ωB97X-D3(BJ) gives gaseous ZrF4(CO)⁻ (doublet, anion of: carbonyltetrafluorozirconium) a largest angle subtended at Zr by two F atoms of 160 degrees.